Relaxed structures from a DFT study of Al(N(CH3)2)3 adsorbed on Al/Ni-terminated NiAl(110) precovered with 2.4 Me-amd per nm²

They can include metastable forms and reference structures, such as a clean host or a free molecule. Learned potentials proposed many of the starting structures, and made any amorphous part.

A slab (Al57C22H54N11Ni56), relaxed in rev-vdW-DF2 with the first 56 atoms held:
200
Lattice="14.112 0 0 -4.704 11.6418 0 0 0 27.5" pbc="T T F"
Ni 0 0 6
Ni 7.056 0 6
Al 4.704 0.832 6
Al 11.76 0.832 6
Ni 2.352 1.663 6
Ni 9.408 1.663 6
Al 0 2.495 6
Al 7.056 2.495 6
Ni 4.704 3.326 6
Ni 11.76 3.326 6
Al 2.352 4.158 6
Al 9.408 4.158 6
Ni 0 4.989 6
Ni 7.056 4.989 6
Al -2.352 5.821 6
Al 4.704 5.821 6
Ni 2.352 6.652 6
Ni 9.408 6.652 6
Al 0 7.484 6
Al 7.056 7.484 6
Ni -2.352 8.316 6
Ni 4.704 8.316 6
Al 2.352 9.147 6
Al 9.408 9.147 6
Ni 0 9.979 6
Ni 7.056 9.979 6
Al -2.352 10.81 6
Al 4.704 10.81 6
Ni 3.528 0 8.037
Ni 10.584 0 8.037
Al 1.176 0.832 8.037
Al 8.232 0.832 8.037
Ni 5.88 1.663 8.037
Ni 12.936 1.663 8.037
Al 3.528 2.495 8.037
Al 10.584 2.495 8.037
Ni 1.176 3.326 8.037
Ni 8.232 3.326 8.037
Al -1.176 4.158 8.037
Al 5.88 4.158 8.037
Ni 3.528 4.989 8.037
Ni 10.584 4.989 8.037
Al 1.176 5.821 8.037
Al 8.232 5.821 8.037
Ni -1.176 6.652 8.037
Ni 5.88 6.652 8.037
Al 3.528 7.484 8.037
Al 10.584 7.484 8.037
Ni 1.176 8.316 8.037
Ni 8.232 8.316 8.037
Al -1.176 9.147 8.037
Al 5.88 9.147 8.037
Ni -3.528 9.979 8.037
Ni 3.528 9.979 8.037
Al 1.176 10.81 8.037
Al 8.232 10.81 8.037
Al 4.707 0.824 10.039
Al 11.755 0.831 10.015
Ni 2.377 1.68 10.032
Ni 9.395 1.657 10.031
Al -0.005 2.483 10.029
Al 7.061 2.512 10.028
Ni 11.773 3.334 10.04
Al 9.407 4.174 10.006
Al 11.738 5.822 10.035
Al 7.057 7.495 10.012
Ni -2.385 8.318 10.033
Al 2.365 9.165 10.018
Ni 0.018 9.981 10.005
Al -2.355 10.807 9.992
Al 4.734 10.823 10.017
Ni 9.387 11.615 10.038
Ni 7.075 0.005 10.105
Al 2.356 4.191 10.099
Ni 7.011 4.994 10.066
Ni 9.406 6.686 10.068
Al -0.022 7.479 10.068
Ni 4.701 8.297 10.077
Al 9.396 9.139 10.082
Ni 7.097 9.988 10.058
Ni 4.693 3.341 10.182
Ni -0.032 4.985 10.168
Al 4.641 5.811 10.162
Ni 2.321 6.667 10.165
Ni 10.614 0.022 11.933
Ni 5.93 1.635 11.859
Ni 12.908 1.605 11.914
Ni 1.14 3.284 11.925
Ni 8.27 3.346 11.898
Ni 10.559 5.001 11.93
Ni -1.328 6.67 11.937
Ni 5.957 6.706 11.94
Ni 1.219 8.416 11.903
Ni -3.492 9.998 11.908
Ni 3.566 10.035 11.88
Ni -1.195 11.576 11.887
Ni 8.181 8.315 12.027
Al 1.168 0.833 12.067
Al 10.574 2.5 12.086
Al 8.243 5.826 12.098
Al -1.158 9.151 12.086
Al 5.913 9.211 12.103
Ni 3.312 5.066 12.208
Al 3.535 2.467 12.255
Al -1.238 4.083 12.325
Al 5.852 4.183 12.279
Al 0.998 5.861 12.326
Al 3.554 7.569 12.29
Al 8.264 0.858 12.428
Al 10.53 7.52 12.478
Al 1.217 10.847 12.487
Al 8.272 10.812 12.474
N 4.081 2.202 14.142
H 1.207 7.936 14.114
N 5.844 3.72 14.19
N 3.108 5.294 14.201
N 0.189 6.113 14.158
N 3.83 7.492 14.214
H 3.935 9.57 14.236
N -1.077 4.188 14.286
N 8.111 0.766 14.415
H 12.19 2.306 14.45
H 1.905 3.594 14.378
Al 8.512 8.598 14.39
H 9.779 2.015 14.516
H 7.101 5.347 14.497
N 10.267 7.687 14.511
N 8.465 10.581 14.518
N 1.482 11.083 14.48
H 3.325 0.265 14.556
H 2.139 1.568 14.585
H -3.579 11.018 14.594
H -2.506 9.316 14.708
H -0.269 9.977 14.683
C 5.095 2.789 14.787
H 9.18 5.872 14.754
C 0.684 7.292 14.846
H 6.358 10.522 14.793
H 0.066 0.764 14.925
C 3.175 1.312 14.861
H 7.841 3.799 14.946
C -0.531 5.239 14.884
H 10.936 5.702 14.879
C 3.526 6.367 14.875
C 2.427 4.304 15.033
C 6.897 4.37 14.961
C 3.983 8.736 14.958
C 7.222 0.031 15.095
H 11.813 0.462 15.069
C 12.421 3.158 15.107
C 10.087 6.36 15.136
H -1.822 7.718 15.065
C -4.512 11.319 15.089
C 9.15 1.426 15.197
C -2.717 8.345 15.178
C 7.243 11.022 15.214
H -0.125 7.891 15.274
C 0.528 10.377 15.326
H 4.943 8.815 15.493
H 11.477 3.494 15.576
H 6.123 6.984 15.553
H 9.8 0.717 15.732
H 3.104 3.757 15.701
H 1.672 4.78 15.673
H 1.386 7.048 15.656
H 3.161 8.876 15.681
H 8.732 2.127 15.941
H -1.015 2.798 15.903
H 0.984 9.533 15.867
H 3.243 1.396 15.955
H 6.602 4.571 15.999
N 7.791 8.149 16.039
H 0.049 11.034 16.073
C 5.396 2.43 16.226
H 9.994 6.449 16.234
H -4.422 11.148 16.179
H -2.904 8.491 16.258
H 7.293 10.804 16.296
H 6.463 2.546 16.439
C -0.729 5.411 16.375
C 3.638 6.298 16.385
C 6.698 7.317 16.428
H 5.117 1.399 16.455
H -1.781 5.25 16.646
C 2.762 11.475 16.578
H 4.328 5.486 16.662
H -0.428 6.398 16.735
H 3.728 10.964 16.72
H 4.019 7.227 16.814
H 4.85 3.088 16.925
H -0.14 4.656 16.923
H 2.677 6.069 16.867
H 7.03 6.41 16.99
H 9.337 9.257 16.975
H 7.545 0.79 17.11
H 6.008 7.853 17.122
H 1.991 10.879 17.071
C 8.491 8.6 17.22
H 8.898 7.752 17.822
H 7.822 9.167 17.908

A slab (Al57C22H54N11Ni56), relaxed in rev-vdW-DF2 with the first 56 atoms held:
200
Lattice="14.112 0 0 -4.704 11.6418 0 0 0 27.5" pbc="T T F"
Ni 0 0 6
Ni 7.056 0 6
Al 4.704 0.832 6
Al 11.76 0.832 6
Ni 2.352 1.663 6
Ni 9.408 1.663 6
Al 0 2.495 6
Al 7.056 2.495 6
Ni 4.704 3.326 6
Ni 11.76 3.326 6
Al 2.352 4.158 6
Al 9.408 4.158 6
Ni 0 4.989 6
Ni 7.056 4.989 6
Al -2.352 5.821 6
Al 4.704 5.821 6
Ni 2.352 6.652 6
Ni 9.408 6.652 6
Al 0 7.484 6
Al 7.056 7.484 6
Ni -2.352 8.316 6
Ni 4.704 8.316 6
Al 2.352 9.147 6
Al 9.408 9.147 6
Ni 0 9.979 6
Ni 7.056 9.979 6
Al -2.352 10.81 6
Al 4.704 10.81 6
Ni 3.528 0 8.037
Ni 10.584 0 8.037
Al 1.176 0.832 8.037
Al 8.232 0.832 8.037
Ni 5.88 1.663 8.037
Ni 12.936 1.663 8.037
Al 3.528 2.495 8.037
Al 10.584 2.495 8.037
Ni 1.176 3.326 8.037
Ni 8.232 3.326 8.037
Al -1.176 4.158 8.037
Al 5.88 4.158 8.037
Ni 3.528 4.989 8.037
Ni 10.584 4.989 8.037
Al 1.176 5.821 8.037
Al 8.232 5.821 8.037
Ni -1.176 6.652 8.037
Ni 5.88 6.652 8.037
Al 3.528 7.484 8.037
Al 10.584 7.484 8.037
Ni 1.176 8.316 8.037
Ni 8.232 8.316 8.037
Al -1.176 9.147 8.037
Al 5.88 9.147 8.037
Ni -3.528 9.979 8.037
Ni 3.528 9.979 8.037
Al 1.176 10.81 8.037
Al 8.232 10.81 8.037
Al 11.76 0.835 9.989
Al -0.007 2.471 10.02
Ni 11.796 3.337 10.026
Al 9.431 4.168 10.001
Ni 7.079 5.018 9.989
Al 11.755 5.813 10.027
Al -0.013 7.479 10.036
Al 7.053 7.49 10.014
Ni -2.391 8.296 10.018
Ni 4.71 8.341 10.035
Al -2.366 10.791 9.979
Ni 9.376 11.597 10.003
Al 4.748 0.84 10.139
Ni 9.39 1.65 10.078
Ni 2.379 1.67 10.066
Al 7.048 2.493 10.073
Ni 4.683 3.308 10.138
Al 2.372 4.177 10.123
Al 4.674 5.818 10.077
Ni 2.314 6.631 10.072
Ni 9.416 6.668 10.073
Al 9.387 9.126 10.061
Al 2.382 9.201 10.101
Ni 0.031 10.003 10.062
Ni 7.083 9.983 10.056
Al 4.68 10.816 10.121
Ni -0.002 4.98 10.155
Ni 7.071 0.029 10.319
Ni 10.745 0.041 11.921
Ni 12.908 1.584 11.919
Ni 1.089 3.264 11.902
Ni 8.315 3.406 11.906
Ni 10.598 5.01 11.933
Ni -1.249 6.628 11.914
Ni 5.894 6.737 11.948
Ni 1.148 8.298 11.922
Ni -3.524 9.953 11.9
Ni -1.316 11.553 11.891
Al 1.091 0.773 12.045
Al 5.948 4.265 12.014
Al 3.503 7.503 12.016
Ni 8.211 8.277 12.002
Ni 5.949 1.783 12.145
Al 10.631 2.534 12.065
Al 8.239 5.84 12.143
Al -1.196 9.095 12.069
Al 5.911 9.187 12.095
Ni 3.553 5.004 12.189
Ni 3.536 10.054 12.228
Al 3.478 2.432 12.263
Al 8.356 0.92 12.4
Al -1.207 4.104 12.403
Al 1.086 5.807 12.417
Al 1.091 10.837 12.388
Al 10.594 7.489 12.459
Al 8.28 10.745 12.527
N 5.95 1.826 14.109
N 2.963 2.586 14.142
N 3.587 4.808 14.153
N 3.743 10.12 14.211
H 2.602 0.54 14.264
N 8.775 0.766 14.317
H 3.34 8.093 14.307
N 0.748 11.223 14.283
H 12.07 2.288 14.432
H 7.317 3.403 14.437
H 5.621 3.872 14.382
N -0.885 4.011 14.359
N 0.574 5.811 14.361
H 4.895 6.421 14.36
H 1.362 7.728 14.378
Al 8.559 8.393 14.361
H 9.366 2.769 14.451
N 10.402 7.645 14.485
H -0.045 9.324 14.467
H -2.535 9.401 14.626
N 8.36 10.351 14.568
C 6.307 3.088 14.737
H 9.6 5.679 14.719
H -3.74 10.945 14.732
C 3.168 3.731 14.805
H 6.277 10.067 14.782
H 11.516 0.114 14.934
C 5.72 0.768 14.865
C 2.562 1.426 14.919
C 3.985 11.212 14.925
C -0.19 4.934 15.021
C 4.244 5.801 14.992
H 11.349 5.811 14.963
C 3.739 8.877 14.955
H -0.218 0.579 15.08
C 9.232 1.898 15.114
C 12.485 3.028 15.132
H 7.028 5.912 15.063
C 10.387 6.322 15.141
C 0.986 6.991 15.103
H -1.711 7.908 15.116
C -2.675 8.444 15.148
C 0.27 10.142 15.126
C 7.073 10.711 15.179
C 9.408 11.147 15.21
H 1.536 1.528 15.305
H 4.757 8.565 15.263
H 3.542 6.461 15.518
H 10.201 1.694 15.596
H 0.146 7.455 15.643
H 11.651 3.485 15.695
H -0.603 10.435 15.736
H 3.232 1.234 15.772
H -0.99 2.478 15.846
H 6.251 3.085 15.836
H 4.873 5.326 15.756
H 1.782 6.787 15.838
H 1.049 9.737 15.798
H 8.52 2.197 15.902
N 7.759 7.701 15.884
H 3.1 8.904 15.857
C 7.277 6.354 16.041
H 10.215 6.426 16.229
H -2.93 8.637 16.21
C 2.951 3.78 16.301
H 7.105 10.595 16.276
H 9.488 10.938 16.295
C 5.771 0.874 16.379
C 4.164 11.083 16.426
C -0.325 5.017 16.527
H 8.018 5.682 16.538
H 2.113 3.137 16.596
H 2.742 4.8 16.64
H 6.755 1.236 16.706
H 6.367 6.325 16.679
H 4.917 10.323 16.674
H 5.026 1.584 16.767
H 3.843 3.43 16.849
H -1.302 5.455 16.797
H 9.162 0.38 16.902
H 3.222 10.751 16.889
H 0.891 11.555 16.868
H -0.292 4.016 16.977
H 0.458 5.624 16.989
H 8.551 9.244 17.103
C 8.081 8.253 17.182
H 8.785 7.604 17.754
H 7.177 8.364 17.824

A slab (Al57C22H54N11Ni56), relaxed in rev-vdW-DF2 with the first 56 atoms held:
200
Lattice="14.112 0 0 -4.704 11.6418 0 0 0 27.5" pbc="T T F"
Ni 0 0 6
Ni 7.056 0 6
Al 4.704 0.832 6
Al 11.76 0.832 6
Ni 2.352 1.663 6
Ni 9.408 1.663 6
Al 0 2.495 6
Al 7.056 2.495 6
Ni 4.704 3.326 6
Ni 11.76 3.326 6
Al 2.352 4.158 6
Al 9.408 4.158 6
Ni 0 4.989 6
Ni 7.056 4.989 6
Al -2.352 5.821 6
Al 4.704 5.821 6
Ni 2.352 6.652 6
Ni 9.408 6.652 6
Al 0 7.484 6
Al 7.056 7.484 6
Ni -2.352 8.316 6
Ni 4.704 8.316 6
Al 2.352 9.147 6
Al 9.408 9.147 6
Ni 0 9.979 6
Ni 7.056 9.979 6
Al -2.352 10.81 6
Al 4.704 10.81 6
Ni 3.528 0 8.037
Ni 10.584 0 8.037
Al 1.176 0.832 8.037
Al 8.232 0.832 8.037
Ni 5.88 1.663 8.037
Ni 12.936 1.663 8.037
Al 3.528 2.495 8.037
Al 10.584 2.495 8.037
Ni 1.176 3.326 8.037
Ni 8.232 3.326 8.037
Al -1.176 4.158 8.037
Al 5.88 4.158 8.037
Ni 3.528 4.989 8.037
Ni 10.584 4.989 8.037
Al 1.176 5.821 8.037
Al 8.232 5.821 8.037
Ni -1.176 6.652 8.037
Ni 5.88 6.652 8.037
Al 3.528 7.484 8.037
Al 10.584 7.484 8.037
Ni 1.176 8.316 8.037
Ni 8.232 8.316 8.037
Al -1.176 9.147 8.037
Al 5.88 9.147 8.037
Ni -3.528 9.979 8.037
Ni 3.528 9.979 8.037
Al 1.176 10.81 8.037
Al 8.232 10.81 8.037
Ni 0.039 0.014 10.016
Al 4.69 0.817 10.024
Al 11.771 0.843 10.01
Al -0.005 2.496 10.034
Ni 4.67 3.294 9.99
Al 2.324 4.145 9.987
Ni 9.425 6.644 10.048
Al 0.049 7.495 10.044
Ni -2.292 8.328 10.047
Al 2.347 9.133 10.042
Al 9.435 9.15 10.001
Ni 7.06 9.951 10.022
Al -2.335 10.809 10.047
Al 4.703 10.821 9.997
Ni 2.306 11.609 10.039
Ni 2.36 1.656 10.134
Ni 9.439 1.728 10.094
Al 7.072 2.494 10.081
Ni -0.038 4.986 10.066
Ni 7.047 4.958 10.074
Al 4.699 5.811 10.08
Al 11.738 5.809 10.09
Ni 2.375 6.655 10.078
Al 7.037 7.464 10.096
Ni 4.72 8.291 10.136
Ni 0.014 9.953 10.128
Ni 11.743 3.355 10.199
Al 9.409 4.169 10.177
Ni 10.587 0.008 11.865
Ni 5.776 1.615 11.929
Ni 12.947 1.661 11.909
Ni 1.186 3.314 11.905
Ni 3.421 4.816 11.904
Ni -1.11 6.706 11.893
Ni 8.33 8.363 11.922
Ni -3.508 9.996 11.922
Ni 3.573 9.963 11.873
Ni -1.144 11.613 11.94
Al 8.206 0.814 12.014
Al 5.763 4.059 12.032
Al 8.255 10.835 12.041
Al 1.191 5.822 12.146
Al 8.192 5.88 12.058
Ni 5.845 6.552 12.091
Al 10.624 7.561 12.087
Ni 1.259 8.298 12.07
Ni 8.158 3.339 12.204
Ni 10.612 5.113 12.198
Al 5.962 9.19 12.2
Al 10.563 2.466 12.336
Al -1.141 4.162 12.34
Al 3.532 7.482 12.256
Al -1.159 9.165 12.428
Al 1.258 10.843 12.403
Al 1.138 0.794 12.453
Al 3.439 2.383 12.595
N 4.741 7.034 13.909
H 3.734 5.192 13.972
N 8.223 3.259 14.196
N 10.718 5.256 14.188
N 5.923 8.999 14.153
N 10.291 2.231 14.255
H 0.668 3.581 14.341
N -1.273 4.322 14.276
H 6.477 4.382 14.347
H 3.6 9.942 14.311
H 6.839 10.841 14.314
N 1.143 0.807 14.443
H 12.205 1.465 14.357
H 8.709 5.866 14.364
Al 1.012 8.877 14.414
N -0.948 8.987 14.439
H -0.887 6.864 14.462
N 1.633 10.729 14.488
H 9.176 10.883 14.473
H 8.241 0.053 14.593
N 2.994 2.207 14.56
C 4.202 5.907 14.67
C 5.31 7.982 14.713
H -1.568 10.986 14.714
H 4.708 3.317 14.815
H -2.481 7.587 14.808
H 4.679 0.36 14.862
H 6.254 1.145 14.894
C 9.188 2.658 14.883
C 11.768 4.845 14.898
C 9.642 5.884 14.944
C 3.056 10.731 14.856
C 11.38 1.699 15.049
C -0.153 3.796 15.045
C 7.14 3.799 14.998
C -1.397 7.698 14.972
C 6.485 10.046 14.983
C 5.715 0.223 15.178
C 2.003 1.534 15.157
H 4.996 5.384 15.218
H 9.843 6.952 15.162
C -1.636 10.018 15.219
C -4.504 11.613 15.173
H -2.704 9.755 15.283
C 3.894 2.938 15.434
H 1.346 6.108 15.377
H 3.436 6.232 15.379
H 6.546 3.018 15.495
H 13.489 0.548 15.624
H 11.107 0.781 15.588
H -0.404 2.855 15.561
H 7.34 9.685 15.581
H 5.731 10.486 15.659
H 11.751 2.422 15.792
H 0.228 4.504 15.793
H 7.496 4.491 15.784
H 3.406 3.798 15.926
H 9.434 5.381 15.901
H 3.186 10.572 15.945
N 1.526 8.094 16.023
H -4.022 11.037 15.978
H -1.198 7.643 16.058
H 4.337 2.302 16.222
C 5.193 7.856 16.209
H -1.232 10.091 16.249
H 5.758 0.117 16.282
C 1.357 6.692 16.309
C 9 2.414 16.367
C 11.754 4.969 16.409
H 8.058 1.869 16.54
H 4.126 7.887 16.488
H 5.601 6.896 16.56
C 1.881 1.603 16.664
H 11.477 5.984 16.723
H 5.716 8.66 16.733
H 9.814 1.829 16.804
H 8.919 3.358 16.928
H 11.013 4.285 16.85
H -1.387 4.732 16.852
H 0.41 6.478 16.858
H 0.895 1.288 17.014
H 2.057 2.626 17.024
H 2.171 6.289 16.958
H 2.635 0.957 17.146
H 1.544 9.928 17.083
C 1.479 8.847 17.262
H 0.539 8.661 17.833
H 2.313 8.571 17.947

A slab (Al57C22H54N11Ni56), relaxed in rev-vdW-DF2 with the first 56 atoms held:
200
Lattice="14.112 0 0 -4.704 11.6418 0 0 0 27.5" pbc="T T F"
Ni 0 0 6
Ni 7.056 0 6
Al 4.704 0.832 6
Al 11.76 0.832 6
Ni 2.352 1.663 6
Ni 9.408 1.663 6
Al 0 2.495 6
Al 7.056 2.495 6
Ni 4.704 3.326 6
Ni 11.76 3.326 6
Al 2.352 4.158 6
Al 9.408 4.158 6
Ni 0 4.989 6
Ni 7.056 4.989 6
Al -2.352 5.821 6
Al 4.704 5.821 6
Ni 2.352 6.652 6
Ni 9.408 6.652 6
Al 0 7.484 6
Al 7.056 7.484 6
Ni -2.352 8.316 6
Ni 4.704 8.316 6
Al 2.352 9.147 6
Al 9.408 9.147 6
Ni 0 9.979 6
Ni 7.056 9.979 6
Al -2.352 10.81 6
Al 4.704 10.81 6
Ni 3.528 0 8.037
Ni 10.584 0 8.037
Al 1.176 0.832 8.037
Al 8.232 0.832 8.037
Ni 5.88 1.663 8.037
Ni 12.936 1.663 8.037
Al 3.528 2.495 8.037
Al 10.584 2.495 8.037
Ni 1.176 3.326 8.037
Ni 8.232 3.326 8.037
Al -1.176 4.158 8.037
Al 5.88 4.158 8.037
Ni 3.528 4.989 8.037
Ni 10.584 4.989 8.037
Al 1.176 5.821 8.037
Al 8.232 5.821 8.037
Ni -1.176 6.652 8.037
Ni 5.88 6.652 8.037
Al 3.528 7.484 8.037
Al 10.584 7.484 8.037
Ni 1.176 8.316 8.037
Ni 8.232 8.316 8.037
Al -1.176 9.147 8.037
Al 5.88 9.147 8.037
Ni -3.528 9.979 8.037
Ni 3.528 9.979 8.037
Al 1.176 10.81 8.037
Al 8.232 10.81 8.037
Al 11.742 0.809 9.984
Al 9.431 4.161 10.024
Ni 7.086 5.008 9.984
Al 11.75 5.808 10.022
Al -0.003 7.498 10.043
Al 7.07 7.484 10.011
Ni -2.391 8.299 10.035
Ni 4.72 8.313 9.986
Al 2.354 9.16 9.987
Ni 0.019 10.032 10.046
Ni 7.092 9.957 10.039
Al -2.365 10.812 9.986
Ni 9.38 11.619 9.999
Ni 2.365 1.702 10.107
Al -0.014 2.494 10.066
Al 7.051 2.488 10.062
Ni 11.75 3.295 10.088
Ni -0.006 4.994 10.133
Al 4.69 5.809 10.07
Ni 2.342 6.629 10.082
Ni 9.423 6.663 10.065
Al 9.395 9.134 10.062
Al 4.705 10.816 10.059
Ni 7.059 0.029 10.217
Al 4.736 0.863 10.162
Ni 9.42 1.663 10.182
Ni 4.664 3.311 10.162
Al 2.348 4.167 10.173
Ni 12.821 1.504 11.905
Ni 8.296 3.374 11.908
Ni -1.246 6.652 11.905
Ni 5.939 6.716 11.924
Ni 1.215 8.402 11.904
Ni 3.463 9.945 11.912
Ni -3.525 9.969 11.902
Ni -1.313 11.588 11.917
Ni 6.014 11.604 11.919
Al 1.096 0.771 12.047
Ni 1.031 3.304 12.041
Al 5.965 4.251 12.019
Ni 10.589 5.004 11.956
Al 3.552 7.538 12.045
Ni 8.224 8.272 12.003
Al -1.17 9.124 12.053
Al 5.876 9.161 12.092
Ni 6.022 1.773 12.165
Al -1.251 4.168 12.223
Ni 3.626 5.018 12.165
Al 8.268 5.83 12.153
Al 1.168 5.907 12.24
Al 3.475 2.476 12.343
Al 8.35 0.76 12.373
Al 1.095 10.865 12.388
Al 10.56 2.488 12.461
Al 10.611 7.507 12.458
Al 8.281 10.707 12.597
N -0.1 3.727 13.916
H 12.967 1.894 13.969
N 6.168 1.803 14.134
N 3.765 4.943 14.139
H 3.42 10.122 14.148
N 0.821 5.823 14.188
N 8.848 0.443 14.294
N 3.229 2.699 14.277
H 7.661 3.275 14.28
N 0.81 11.244 14.307
H 2.664 0.7 14.4
N 10.19 2.327 14.426
H 5.252 6.416 14.383
H 1.468 7.785 14.368
Al 8.595 8.337 14.362
H 3.608 7.018 14.53
N 10.493 7.813 14.494
H 0.038 9.344 14.478
H -2.594 9.671 14.516
C -0.44 2.478 14.595
H 6.022 3.851 14.623
H 0.454 1.864 14.726
H 11.239 4.101 14.663
C 0.299 4.744 14.732
H 6.287 9.818 14.73
N 8.346 10.264 14.663
C 6.708 2.997 14.765
H 7.305 5.689 14.836
H 9.915 5.813 14.789
C 4.254 6.158 14.779
C 5.852 0.768 14.892
C 3.501 3.873 14.879
C 3.763 10.822 14.932
H -3.883 11.208 14.894
C 9.531 1.331 15.023
C 1.079 6.989 15.02
H -1.624 8.255 14.978
H 6.693 11.531 15.012
C 2.883 1.537 15.084
H -2.474 6.14 15.079
C -2.622 8.718 15.064
C 0.34 10.161 15.144
C 10.615 6.542 15.211
C 7.004 10.495 15.217
C 10.653 3.407 15.279
H 0.161 7.36 15.502
H 4.604 10.343 15.45
C 9.317 11.017 15.474
H -0.923 2.625 15.571
H 3.696 1.205 15.741
H 1.998 1.702 15.722
H 9.81 3.969 15.718
H 2.942 10.929 15.652
H 13.587 0.341 15.774
H 6.895 2.893 15.845
H 1.829 6.786 15.802
N 7.798 7.484 15.811
H 1.12 9.762 15.823
H -0.541 10.441 15.75
H 4.325 6.096 15.874
C 7.448 6.089 15.853
H 11.286 3.054 16.11
H -2.817 8.909 16.138
C 0.074 4.651 16.223
H 10.409 6.66 16.292
H 6.962 10.306 16.305
C 5.899 0.88 16.409
C 3.537 3.954 16.394
H -1.001 4.566 16.446
H 8.228 5.466 16.355
H 6.509 5.914 16.423
H 9.595 10.484 16.401
C 9.582 1.234 16.533
H 0.566 3.762 16.643
H 0.456 5.529 16.749
H 6.938 0.921 16.765
H 5.409 1.795 16.764
H 4.574 4.064 16.752
H 2.975 4.821 16.764
H 5.418 0.029 16.899
H 9.071 0.346 16.913
H 10.623 1.205 16.893
H 3.117 3.058 16.861
H 9.115 2.126 16.981
C 7.981 7.971 17.161
H 8.352 9.004 17.183
H 8.711 7.351 17.736
H 7.033 7.948 17.744
